DFT results

Calculations on CaScSe2 (space group P4/nmm) with PET-MAD-S 1.6 (machine-learned potential) yield a VRH shear modulus G of 36.70 GPa, a Hill-averaged Young's modulus of 92.06 GPa, an elastic constant C11 of 111.7 GPa, an elastic constant C12 of 62.92 GPa, an elastic constant C13 of 19.12 GPa and an elastic constant C33 of 136.6 GPa.
Calculations on AlIn4GaSe6 (space group Cm) with PET-OMAD-S+D3(BJ) (machine-learned potential) yield a VRH shear modulus G of 19.11 GPa, a Hill-averaged Young's modulus of 48.68 GPa, an ω_max(Γ) of the simulation cell of 380.3 1/cm, a mixing energy relative to In5GaSe6 and Al5GaSe6 in the Cm structure of -0.261 meV/atom and a Poisson's ratio (Voigt–Reuss–Hill average) of 0.274.
With SevenNet-0 (machine-learned potential), we obtain for ZnSnWO6 (space group P-31c) a VRH shear modulus G of 65.57 GPa, a Hill-averaged Young's modulus of 173.6 GPa, an elastic constant C11 of 254.3 GPa, an elastic constant C12 of 140.5 GPa, an elastic constant C13 of 121.2 GPa and an elastic constant C33 of 212.2 GPa.
With PET-OMAD-S (machine-learned potential), we obtain for GaAl2P3 (space group Cc) a VRH shear modulus G of 43.24 GPa, a Hill-averaged Young's modulus of 110.2 GPa, a Poisson's ratio (Voigt–Reuss–Hill average) of 0.274, an empirically predicted hardness H_V of 6.529 GPa, an aggregate compressional wave velocity V_P of 6.868 km/s and a S-wave velocity of the polycrystalline material of 3.831 km/s.
With MACE-MPA-0 (machine-learned potential), we obtain for Sc3URe8 (space group P3m1) a VRH shear modulus G of 56.59 GPa, a Hill-averaged Young's modulus of 157.7 GPa, an ω_max(Γ) of the simulation cell of 252.4 1/cm, a Poisson's ratio (Voigt–Reuss–Hill average) of 0.394, an aggregate compressional wave velocity V_P of 4.705 km/s and a S-wave velocity of the polycrystalline material of 1.970 km/s.
With PET-OMat-S (machine-learned potential), we obtain for La4Te3S (space group R-3m) a VRH shear modulus G of 26.06 GPa, a Hill-averaged Young's modulus of 67.96 GPa, an elastic constant C11 of 89.44 GPa, an elastic constant C12 of 32.86 GPa, an elastic constant C13 of 49.19 GPa and an elastic constant C33 of 79.69 GPa.
Calculations on Ni9GeSb2 (space group P4/mmm) with PET-OMat-S (machine-learned potential) yield a VRH shear modulus G of 71.29 GPa, a Hill-averaged Young's modulus of 188.3 GPa, an elastic constant C11 of 251.9 GPa, an elastic constant C12 of 134.9 GPa, an elastic constant C13 of 137.1 GPa and an elastic constant C33 of 249.7 GPa.
With PET-OMat-S (machine-learned potential), we obtain for Li2Ba2SbBi (space group P-6m2) a VRH shear modulus G of 20.73 GPa, a Hill-averaged Young's modulus of 49.61 GPa, an elastic constant C11 of 60.92 GPa, an elastic constant C12 of 12.09 GPa, an elastic constant C13 of 16.96 GPa and an elastic constant C33 of 36.42 GPa.
Calculations on Ag2ZnSiTe4 (space group I-4) with DFT-PBEsol yield a VRH shear modulus G of 18.06 GPa, a Hill-averaged Young's modulus of 48.44 GPa, an elastic constant C11 of 67.88 GPa and an elastic constant C12 of 42.86 GPa.
With DFT-PBEsol, we obtain for La3BiO3 (space group C2/m) a VRH shear modulus G of 34.66 GPa, a Hill-averaged Young's modulus of 91.46 GPa and a Poisson's ratio (Voigt–Reuss–Hill average) of 0.319.
With PET-OMat-S (machine-learned potential), we obtain for Sc3Rh2Ag (space group P4/mmm) a VRH shear modulus G of 47.52 GPa, a Hill-averaged Young's modulus of 124.2 GPa, an elastic constant C11 of 186.4 GPa, an elastic constant C12 of 75.51 GPa, an elastic constant C13 of 75.13 GPa and an elastic constant C33 of 148.7 GPa.
With PET-MAD-S 1.6 (machine-learned potential), we obtain for TiNb2Mo3 (space group Cmm2) a VRH shear modulus G of 50.34 GPa, a Hill-averaged Young's modulus of 135.7 GPa, a Poisson's ratio (Voigt–Reuss–Hill average) of 0.347, an aggregate compressional wave velocity V_P of 4.990 km/s, a S-wave velocity of the polycrystalline material of 2.413 km/s and a Debye temperature from elastic constants of 315.9 K.
Calculations on Ti3MoRh2 (space group P4/mmm) with SevenNet-0 (machine-learned potential) yield a VRH shear modulus G of 30.35 GPa, a Hill-averaged Young's modulus of 85.99 GPa, an elastic constant C11 of 198.8 GPa, an elastic constant C12 of 160.3 GPa, an elastic constant C13 of 155.1 GPa and an elastic constant C33 of 209.6 GPa.
With PET-OMat-S (machine-learned potential), we obtain for La6ZnIn5 (space group Cmmm) a VRH shear modulus G of 13.15 GPa, a Hill-averaged Young's modulus of 35.96 GPa, a Poisson's ratio (Voigt–Reuss–Hill average) of 0.367, an aggregate compressional wave velocity V_P of 3.062 km/s, a S-wave velocity of the polycrystalline material of 1.402 km/s and a Debye temperature from elastic constants of 150.6 K.
Calculations on Fe12PdPt3 (space group Im-3m) with EAM (force field) yield a VRH shear modulus G of 39.95 GPa, a Hill-averaged Young's modulus of 110.2 GPa, an ω_max(Γ) of the simulation cell of 260.2 1/cm, a mixing energy relative to Fe3Pt and Fe3Pd in the Pm-3m structure of 7.760 meV/atom and a Poisson's ratio (Voigt–Reuss–Hill average) of 0.379.
Calculations on Pb2HgSnSe4 (space group P2/m) with PET-MAD-S 1.6 (machine-learned potential) yield a VRH shear modulus G of 19.14 GPa, a Hill-averaged Young's modulus of 51.04 GPa, an ω_max(Γ) of the simulation cell of 139.1 1/cm, a Poisson's ratio (Voigt–Reuss–Hill average) of 0.333, an aggregate compressional wave velocity V_P of 3.109 km/s and a S-wave velocity of the polycrystalline material of 1.555 km/s.
With PET-OMat-S (machine-learned potential), we obtain for Ti2Ta2Co3RuAl8 (space group Fmm2) a VRH shear modulus G of 69.27 GPa, a Hill-averaged Young's modulus of 175.4 GPa, an ω_max(Γ) of the simulation cell of 367.9 1/cm, a mixing energy relative to TiTaCo2Al4 and TiTaRu2Al4 in the P4mm structure of 1.233 meV/atom, a Poisson's ratio (Voigt–Reuss–Hill average) of 0.266 and an aggregate compressional wave velocity V_P of 5.739 km/s.
Calculations on TaMoAs4 (space group P2/m) with MACE-MPA-0 (machine-learned potential) yield a VRH shear modulus G of 85.85 GPa, a Hill-averaged Young's modulus of 216.2 GPa, an ω_max(Γ) of the simulation cell of 255.4 1/cm, a Poisson's ratio (Voigt–Reuss–Hill average) of 0.259, an aggregate compressional wave velocity V_P of 5.407 km/s and a S-wave velocity of the polycrystalline material of 3.082 km/s.
With DFT-PBEsol, we obtain for Au13Cu2 (space group P-1) a VRH shear modulus G of 22.45 GPa, a Hill-averaged Young's modulus of 64.56 GPa, a Poisson's ratio (Voigt–Reuss–Hill average) of 0.438, an aggregate compressional wave velocity V_P of 3.341 km/s, a S-wave velocity of the polycrystalline material of 1.111 km/s and a Debye temperature from elastic constants of 148.2 K.
Calculations on Y3Rh2Sn (space group P4/mmm) with PET-OMAD-S (machine-learned potential) yield a VRH shear modulus G of 29.89 GPa, a Hill-averaged Young's modulus of 80.36 GPa, an elastic constant C11 of 123.7 GPa, an elastic constant C12 of 64.21 GPa, an elastic constant C13 of 69.27 GPa and an elastic constant C33 of 122.2 GPa.
With SevenNet-l3i5 (machine-learned potential), we obtain for V5Cr3 (space group P4/mmm) a VRH shear modulus G of 52.55 GPa, a Hill-averaged Young's modulus of 146.6 GPa, an elastic constant C11 of 343.9 GPa, an elastic constant C12 of 182.0 GPa, an elastic constant C13 of 183.3 GPa and an elastic constant C33 of 306.8 GPa.
Calculations on Ga5AlN3As3 (space group P31m) with PET-OMAD-S (machine-learned potential) yield a VRH shear modulus G of 32.27 GPa, a Hill-averaged Young's modulus of 86.99 GPa, an elastic constant C11 of 124.2 GPa, an elastic constant C12 of 78.53 GPa, an elastic constant C13 of 65.85 GPa and an elastic constant C33 of 199.3 GPa.
With SevenNet-0 (machine-learned potential), we obtain for Ti2Pd2GaSb (space group I-42d) a VRH shear modulus G of 15.23 GPa, a Hill-averaged Young's modulus of 43.75 GPa, an elastic constant C11 of 132.6 GPa, an elastic constant C12 of 104.1 GPa, an elastic constant C13 of 104.1 GPa and an elastic constant C33 of 134.6 GPa.
Calculations on Y4Ru3Ni (space group I4/mmm) with PET-OMat-S (machine-learned potential) yield a VRH shear modulus G of 40.25 GPa, a Hill-averaged Young's modulus of 106.7 GPa, an elastic constant C11 of 156.8 GPa, an elastic constant C12 of 88.41 GPa, an elastic constant C13 of 63.63 GPa and an elastic constant C33 of 173.8 GPa.
With PET-OMat-S (machine-learned potential), we obtain for Ba5SrPd4Cd4 (space group C2/m) a VRH shear modulus G of 12.37 GPa, a Hill-averaged Young's modulus of 32.29 GPa, an ω_max(Γ) of the simulation cell of 141.4 1/cm, a mixing energy relative to Ba3Pd2Cd2 and Sr3Pd2Cd2 in the Immm structure of 7.153 meV/atom, a Poisson's ratio (Voigt–Reuss–Hill average) of 0.305 and an aggregate compressional wave velocity V_P of 2.729 km/s.
With PET-OMAD-S (machine-learned potential), we obtain for Nb4Cu8Al3Ga (space group I4/mmm) a VRH shear modulus G of 51.75 GPa, a Hill-averaged Young's modulus of 138.4 GPa, an ω_max(Γ) of the simulation cell of 364.8 1/cm, a mixing energy relative to NbCu2Al and NbCu2Ga in the P4/mmm structure of -0.036 meV/atom, a Poisson's ratio (Voigt–Reuss–Hill average) of 0.337 and an aggregate compressional wave velocity V_P of 5.181 km/s.
Calculations on MoRuGe (space group P-6m2) with MACE-MPA-0 (machine-learned potential) yield a VRH shear modulus G of 62.84 GPa, a Hill-averaged Young's modulus of 176.4 GPa, an elastic constant C11 of 441.6 GPa, an elastic constant C12 of 350.4 GPa, an elastic constant C13 of 171.5 GPa and an elastic constant C33 of 481.1 GPa.
With hybrid DFT (HSE06), we obtain for InAlGaBP4 (space group Pm) a VRH shear modulus G of 55.05 GPa, a Hill-averaged Young's modulus of 135.3 GPa, a mixing energy relative to InAl2BP4 and InGa2BP4 in the Amm2 structure of 0.132 meV/atom, a Poisson's ratio (Voigt–Reuss–Hill average) of 0.229, an empirically predicted hardness H_V of 8.313 GPa and an aggregate compressional wave velocity V_P of 6.479 km/s.
With SevenNet-l3i5+D3(BJ) (machine-learned potential), we obtain for MgAlGaSnAs4 (space group I-4) a VRH shear modulus G of 18.61 GPa, a Hill-averaged Young's modulus of 50.52 GPa, an ω_max(Γ) of the simulation cell of 323.5 1/cm, a mixing energy relative to MgGa2SnAs4 and MgAl2SnAs4 in the I-42m structure of -1.740 meV/atom, a Poisson's ratio (Voigt–Reuss–Hill average) of 0.358 and an aggregate compressional wave velocity V_P of 4.344 km/s.
Calculations on Mn2Sn3O8 (space group C2/m) with MACE-MPA-0 (machine-learned potential) yield a VRH shear modulus G of 37.23 GPa, a Hill-averaged Young's modulus of 100.7 GPa, a Poisson's ratio (Voigt–Reuss–Hill average) of 0.352, an aggregate compressional wave velocity V_P of 5.382 km/s, a S-wave velocity of the polycrystalline material of 2.572 km/s and a Debye temperature from elastic constants of 361.9 K.
With rigid-ion Morse (force field), we obtain for MgSi2O5 (space group Cmcm) (remark: doubtful: it relaxed to a cell whose proportions differ from the given one's by over 8%) a VRH shear modulus G of 71.78 GPa, a Hill-averaged Young's modulus of 185.9 GPa, a Poisson's ratio (Voigt–Reuss–Hill average) of 0.295, an aggregate compressional wave velocity V_P of 8.639 km/s, a S-wave velocity of the polycrystalline material of 4.657 km/s and a Debye temperature from elastic constants of 716.9 K.
With MACE-MPA-0+D3(BJ) (machine-learned potential), we obtain for MgHg3O2S2 (space group C2) a VRH shear modulus G of 11.14 GPa, a Hill-averaged Young's modulus of 31.69 GPa, an ω_max(Γ) of the simulation cell of 519.8 1/cm, a mixing energy relative to Hg2OS and Mg2OS in the I-42d structure of -15.36 meV/atom, a Poisson's ratio (Voigt–Reuss–Hill average) of 0.422 and an aggregate compressional wave velocity V_P of 3.329 km/s.